crystal; symmetry; theory; ΔE to next VB (same spin) [eV]
F6 Fe1 Pb1 Tl1; P3, trigonal; r2SCAN+U; 0.07